Calculated properties

* (1 1 0)-oriented TiIr2In surface (space group P4/mmm, #123), 10.5 Å thick layer: optB86b-vdW density of states within about 0.2 eV of the Fermi level 0.592 states/eV per atom
* (11-20)-oriented Y5N surface (space group R-3m, #166), 3.5 Å thick layer: HSEsol density of states within about 0.2 eV of the Fermi level 1.046 states/eV per atom
* (1 0 0)-oriented ZrGaSe surface (space group P4/nmm, #129), 9.1 Å thick layer: r2SCAN+rVV10 density of states within about 0.2 eV of the Fermi level 0.585 states/eV per atom
* Pt2Ag5, film with its surfaces parallel to the (100) planes, thickness ≈ 9 Å, indexed as {310} in the underlying cubic cell, Hg substituted for the outermost Ag: LDA (remark: doubtful) density of states within about 0.2 eV of the Fermi level 0.448 states/eV per atom